First-principles data

crystal & space group & case & theory & remark & result \\
\hline
β-Si$_3$N$_4$ & - & carbon–oxygen defect pair (C$_{Si}$–O$_{N}$), charge -1, on the N site with 3 Si at 1.73 to 1.74 Å, atom: C with 3 N at 1.51 to 1.54 Å and 1 Si at 1.95 Å, part of the defect & HSE06 ΔSCF on r2SCAN geometries & such values missed their lab check & C 1s BE shift referenced to the carbon-on-silicon defect with charge 0 -4.13 eV \\
amorphous Ga$_2$O$_3$ (a-Ga$_2$O$_3$) & - & O atom (bonded to 3 Ga; 3.04 Å from the defect) at an O vacancy holding one H (charge +1; as H on metal; the missing O was bonded to 3 Ga; nearest metals Ga at 1.8 Å, Ga at 1.9 Å, Ga at 2.4 Å, Ga at 3.3 Å and Ga at 3.6 Å) & r2SCAN & such values missed their lab check; a learned potential made the glass & ¹⁷O QCC (C_Q) 6.18 MHz; electric-field-gradient (EFG) asymmetry η 0.43 \\
180° domain boundary on (10-10) in wurtzite Al$_{0.926}$Sc$_{0.037}$Y$_{0.037}$N & - & the zigzag inversion boundary IDB*, one random arrangement of 216 sites & LDA on r2SCAN+rVV10 geometries & not checked against measurements & domain wall formation energy per unit area 225 mJ/m²; mean ΔE$_{DW}$,mig (flat wall, single step) 503 mJ/m² \\
Si in place of one Ti atom 2.8 Å below the Si/Ti-terminated C54-TiSi2(131) surface & - & axes a < b < c, Si relaxes off the site & r2SCAN+rVV10 on rescaled rev-vdW-DF2 geometries & the same calculation in rev-vdW-DF2 missed its lab check on pure metals; metastable, as a structure with a displaced host atom lies lower & substitution energy of Si for Ti relative to bulk Si and bulk Ti 4.01 eV; E$_{segr}$ from a like site at 4.6 Å depth to this site (negative if exothermic) -0.19 eV \\
low quartz (SiO$_2$) & - & zirconium replacing silicon, charge 0, atom: O with 2 Si at 1.62 to 1.63 Å, 3.4 Å from the defect & r2SCAN & - & QTAIM atomic charge of O in the ground state -1.62 e; O Bader charge variation ΔQ with respect to the perfect lattice 0.00 e \\
Σ37 (743)[-111] symmetric tilt grain boundary in bcc W & - & - & r2SCAN + Landauer transport & this method missed its lab check; may depend on the cell's size; may not be converged & resistance-area product 1.18 fΩ m²; ⟨R⟩, average electron reflection probability 49.7 %; area-normalized Landauer conductance 0.4200 ×10¹⁵ S/m² \\
Al5Mo & R-3c & interstitial Mo & r2SCAN & not checked against measurements; its lowest form is Mo on Al's site plus Al interstitial & effective energy of formation of the defect at 300 °C, stoichiometric crystal 6.47 eV; pairing energy for Mo on Al's site and Al interstitial (isolated defects minus complex) 0.55 eV \\
isolated system of one neutral manganese atom and one neutral cesium atom & - & lowest electronic state found, relative to the separate atoms & scalar-relativistic Hartree-Fock & not checked against measurements & interatomic potential energy U(r) at r = 0.3 Å 8521.3 eV; interatomic potential energy U(r) at r = 0.35 Å 5770.0 eV; interatomic potential energy U(r) at r = 0.4 Å 4058.4 eV; interatomic potential energy U(r) at r = 0.45 Å 2915.3 eV; interatomic potential energy U(r) at r = 0.5 Å 2092.9 eV; interatomic potential energy U(r) at r = 0.6 Å 1133.5 eV \\
atomic carbon adsorbed as a layer on Si/Ti-terminated Ti$_5$Si$_3$(0001) & - & 1.44 nm² cell & RPBE//rev-vdW-DF2 & not checked against measurements; the surface itself rearranges; lies above a mixture of thinner and denser layers in rev-vdW-DF2; its magnetic state may differ from rev-vdW-DF2's; the program warned about an electronic state & mean reaction energy per adsorbate for forming the adlayer from CH$_4$(g) and H$_2$(g), at 12.5 nm⁻² 1.74 eV \\
a-Al$_2$O$_3$ slab with 7.2 surface OH per nm² & - & full inhibitor layer of benzotriazole (bound by benzotriazole + OH* → C6H4N3* + H2O), 1.11 nm² cell, 3.6 molecules per nm² & rev-vdW-DF2//r2SCAN+rVV10 & r2SCAN+rVV10 missed its lab check on layers' densities and losses; one patch of a glass that a learned potential made; the slab has a lower form & mean ΔE$_{rxn}$ per molecule -0.43 eV; reaction energy of putting back the most weakly held molecule -0.16 eV \\
amorphous InGaZnO$_4$ (a-InGaZnO$_4$) & - & O atom (bonded to 1 In and 2 Ga; 3.11 Å from the defect) at an O vacancy holding one H (charge +1; as H on metal; the missing O was bonded to 1 In, 1 Ga and 1 Zn; nearest metals Ga at 2.0 Å, In at 2.3 Å, Zn at 2.5 Å, Ga at 2.8 Å and Ga at 3.2 Å) & r2SCAN & such values missed their lab check; a learned potential made the glass & ¹⁷O QCC (C_Q) 3.51 MHz; electric-field-gradient (EFG) asymmetry η 0.37 \\
am-HfO$_2$ with 6.7 F per nm² of surface & - & reaction Hf(Me2amd)2* + 2 F* → Hf vacancy + HfF2(Me2amd)2(g) (Me2amd = N,N'-dimethylacetamidinate) at a top Hf atom (originally bonded to 5 F and 1 O), 1.19 nm² cell & ωB97M-V//r2SCAN+rVV10 & not checked against measurements; a state may be metastable; crowded by its periodic images; one patch of a glass that a learned potential made; the surface is metastable, as it has a lower form & etch product desorption energy 4.85 eV \\